crystal; symmetry; system; method; remark; result
ScBiSbInO6; R3; 6 GPa; SevenNet-0 (machine-learned potential); -; atomic volume 13.5 A^3/atom
hexagonal tungsten carbide; -; -3% equibiaxial strain in (11-20); PET-MAD-S 1.6 (machine-learned potential); without LO-TO splitting; top zone-centre optical mode 658 1/cm
Na3PS4; Pmn21; -; PBEsol; -; enthalpy of formation -0.85 eV/atom
Zr3NbGa2N2; P3m1; -; r²SCAN; -; "crystal density 7.110 g/cm^3; average nearest-neighbor distance 2.396 Å; lattice parameter a 3.226 Å; unit-cell parameter c 13.84 Å; average nearest-neighbor distance at the 3-coordinate Zr site 2.254 Å"